Simulation summary

crystal  space group  system  method  remark  result  measured
arsenopyrite-type RuAsS  -  -  HSE06  -  calculated minimum vertical gap between the valence and conduction bands 1.96 eV; calculated band gap including spin-orbit coupling 1.54 eV  optical gap 1.2 eV (arsenopyrite type, 298 K, approximate, diffuse reflectance)
SnTh5O12  #29  -  HSE06  -  magnetic moment per atom 0.00 μ_B/atom  -
AlNOF4  #7  temperature: 600  PET-MAD corrected by r2SCAN+rVV10, by classical dynamics at 300 K  -  linear thermal expansivity at 300 K by molecular dynamics using an interatomic potential corrected by density functional theory 31.3 ppm/°C  -
chalcopyrite ZnSiN2  -  temperature: 300  r2SCAN  -  r2SCAN BTE lattice thermal conductivity along c at 300 K 57.72 W/m-K  -
Sc2Ge2O7  P43212  gap: G0W0  G0W0 from r2SCAN  -  calculated smallest direct gap from G₀W₀, neglecting the electron–hole interaction 6.73 eV  -
VLiS2  #166  -  r2SCAN+rVV10  the magnetic order is undecided  magnetic moment per atom 0.00 μ_B/atom  -
SrO2  #33  -  Boltzmann transport at a constant relaxation time (r2SCAN's bands fitted to HSE06's, with spin-orbit coupling)  -  conductivity effective mass m*c at 600 K for a hole concentration of 10²¹ cm⁻³ 6.87 m_e; thermopower at 600 K for hole doping of 10²¹ cm⁻³ within the constant scattering time approximation 240 μV/K; thermoelectric power factor (PF) anisotropy ratio, best/worst axis, with electron doping optimized for the best axis (T = 600 K) 32.3; p-type power factor anisotropy at 600 K (best-axis peak over worst-axis value at the same doping) 8.1; electron complexity factor at 600 K and n = 10²¹ cm⁻³ 5.0; hole complexity factor at 600 K and p = 10²¹ cm⁻³ 1.0  -
InBa2O  #63  -  r2SCAN+rVV10  -  mean imaginary relative permittivity ε″ due to interband transitions in the 800–2500 nm range 11.4; ⟨σ_abs⟩/V over the 700–1350 nm band for a small sphere in H₂O 7.6 μm² per μm³; ⟨σ_abs⟩/V over the 400–700 nm band for a small sphere in H₂O 28.8 μm² per μm³  -
Au2Pd7Y3  #123  spin-orbit: if heavy  the bands' velocities (r2SCAN, with PBEsol's spin-orbit correction)  -  ħω_p (r²SCAN) 3.75 eV  -
SnRhMgSc  #216  (3 1 0) face  PBEsol  -  surface formation energy 1.05 J/m^2  -
Li6TaSe4Br3  R3  temperature: 300  HSE06  -  largest eigenvalue of the κl tensor at 300 K (HSE06 + BTE) 2.35 W/m-K; average isotopically pure lattice thermal conductivity at 300 K (BTE, HSE06) 2.37 W/m-K; HSE06 four-phonon scattering fraction for heat-carrying modes at 300 K 20 %; phonon mean-free-path at a normalised accumulated thermal conductivity of 0.5 at 300 K (Peierls–Boltzmann equation, HSE06) 48.6 nm; phonon thermal conductivity along a at 300 K from the BTE with HSE06 force constants 2.35 W/m-K; lattice thermal conductivity κb at 300 K from HSE06 BTE calculations 2.35 W/m-K  -
W2Cu3O9  #62  temperature: 300  Boltzmann equation in r2SCAN+U  -  mean fractional phonon linewidth ⟨Γ/ω⟩ at T = 300 K from r²SCAN+U 15.3 %  -
InZnNS  #160  carriers: electrons  HSE06  -  smallest vertical energy difference, up to 5 eV, between the electron band and the next band near the conduction band edge in HSE06 1.39 eV  -
SnRhSbO6  #102  (1 1 0) face  r2SCAN  -  ionization potential 6.36 eV  -
Li2MgMo6CN8  R3m  -  r2SCAN  -  magnetic moment per atom 0.00 μ_B/atom  -
Tb2Al  Pnma  -  isotropic Eliashberg theory in r2SCAN  -  isotropic Migdal–Eliashberg critical temperature 1.3 K  -
BiSiTe3  #148  -  HSE06+D3  -  cell volume per atom 31.1 A^3/atom  -
Mo8BS16Br3  #155  -  r2SCAN+rVV10  -  D_calc 4.51 g/cc; energy above the lowest-energy combination of other phases 7 meV/atom; cohesive energy per atom 4.78 eV/atom  -
BeZnS2  #122  -  G0W0 from r2SCAN (with r2SCAN's spin-orbit coupling added)  -  calculated minimum direct band gap (G0W0+SOC) 4.71 eV; smallest vertical gap minus band gap by single-shot GW including spin-orbit effects 0.00 eV  -
Mg4CuAg3Sb4  I-4m2  -  r2SCAN  -  D_calc 6.20 g/cc; energy above the lowest-energy combination of other phases 37 meV/atom; cohesive energy per atom 2.72 eV/atom  -
Be3SiAs2Te2  #115  -  r2SCAN+rVV10  -  D_calc 4.67 g/cc; energy above the lowest-energy combination of other phases 18 meV/atom; cohesive energy per atom 3.81 eV/atom  -
SiO2S  #166  -  r2SCAN  -  E_f -2.22 eV/atom  -
Mn2MgLiGeAs  #99  -  PBEsol  -  B0 85 GPa  -
ReOs2Bi3O11  #48  -  r2SCAN  -  magnetic moment per atom 0.00 μ_B/atom  -